Simulation summary

DFT-PBEsol gives N2RuTa (P-6, no. 174) a density of states within about 0.4 eV of the Fermi level of 0.690 states/eV per atom.